DFT results

zinc-blende BeS by r²SCAN => density 2.36 g/cm3, energy relative to the most stable decomposition products -1222 meV/atom, cohesive energy 4.60 eV per atom; vs lab value: density = 2.36 g/cm³ (cubic, 298 K), cohesive energy = 200.8 kcal/mol (zincblende)
RbSbTeSe (R3m) by r²SCAN+rVV10 => density 5.13 g/cm3, energy relative to the most stable decomposition products 24 meV/atom, cohesive energy 2.90 eV per atom
NaCo2PtGeO8 (C2/m) by r²SCAN (remark: the magnetic order is undecided) => largest atom-resolved magnetic moment 0.35 Bohr magnetons, saturation magnetic polarisation Js 0.07 T, abs((N_↑ − N_↓)/(N_↑ + N_↓)) at EF 100 %, E(lowest non-FM order) − E(FM) 0.0 meV per magnetic atom
Gd7ScSi6O24 (R3) by r²SCAN => E_f -3.4 eV per atom
La7C36O6 (P-31m) by r²SCAN+rVV10 => density 4.20 g/cm3, energy relative to the most stable decomposition products 32 meV/atom, cohesive energy 7.42 eV per atom, density of states at the Fermi level 0.20 per eV per atom
zinc-blende SiC, hydrogen interstitial by the study of a defect (r²SCAN+rVV10, against HSE06's band edges) => defect formation energy E_f (EF at midgap, most favorable chemical potentials) 2.37 eV
PbThO4 (P2_1/c) by HSE06+D3 => calculated minimum direct energy gap 2.53 eV, calculated band gap with SOC 2.47 eV, density 10.03 g/cm3, energy relative to the most stable decomposition products 49 meV/atom
CrFe2Co4Pt9 (P4/mmm) by r²SCAN (remark: the magnetic order is undecided) => largest atom-resolved magnetic moment 3.29 Bohr magnetons, saturation magnetic polarisation Js 0.74 T, abs((N_↑ − N_↓)/(N_↑ + N_↓)) at EF 54 %, E(lowest non-FM order) − E(FM) -6 meV per magnetic atom
Ba3BiO5 (P21/c) by r²SCAN+rVV10 => density 6.66 g/cm3, energy relative to the most stable decomposition products 27 meV/atom, cohesive energy 4.98 eV per atom
KSc2Zr2C3F2 (R-3m) by r²SCAN+rVV10 => mean atomic volume 14 Å³/atom
GaCrSe3 (P31c) by r²SCAN+rVV10 (remark: the magnetic order is undecided) => largest atom-resolved magnetic moment 2.93 Bohr magnetons, saturation magnetic polarisation Js 0.30 T, E(lowest non-FM order) − E(FM) 0.0 meV per magnetic atom
OsAs2Se (P2_1/c) by HSE06 => calculated minimum direct energy gap 0.40 eV, calculated band gap with SOC 0.47 eV
Ti3Re2AuHg (I4mm) by r²SCAN => net magnetic moment μ 0.0 μ_B/atom
BaSrCuAlO3Te (P4/nmm) by HSE06+D3 => E_f -2.4 eV per atom
Ni13FeO14 (C2/m) by r²SCAN+U => density 6.71 g/cm3, energy relative to the most stable decomposition products 11 meV/atom
In2Ga3AlAs6 (Pmn2_1) by the study of doping limits (r²SCAN+rVV10, against HSE06's band edges) => p-type Fermi level limit above Ev -0.85 eV, E_CBM − E_pin for n-type doping -0.39 eV
Hf4In3C2 (P-6m2) by r²SCAN => calculated band gap 0.0 eV
NbC (P6_3/mmc) by r²SCAN => net magnetic moment μ 0.0 μ_B/atom
AlB2-type YB2 (P6/mmm) by r²SCAN => logarithmic moment ω_log of the Eliashberg spectral function at the r2SCAN level 39.2 meV, r2SCAN London penetration depth λL in the clean limit 45 nm, r2SCAN superconducting coherence length in the clean limit 739 nm, superconducting gap variation over the Fermi surface (r2SCAN) 76 %, r2SCAN-calculated λ × mean-squared phonon energy 1009 meV²
WF5 (P-1) by r²SCAN+rVV10 => net magnetic moment μ 0.0 μ_B/atom
TiV2C2 (R-3m), (01-15) surface by r²SCAN => electron work function 4.4 eV
TiNb5C4 (C2/m), dilute O solute by r²SCAN => E_sol(O_C) -4.33 eV, E_sol(O_C) at the solubility limit 0.96 eV, O_C defect relaxation volume ΔV_rel -1.5 Å3
LiFe7Co16Sn7P (R3m) by r²SCAN => compression modulus 176 GPa
Na2Hf2As2O (I4/mmm) by r²SCAN => G-modulus 21 GPa, Young's modulus 57 GPa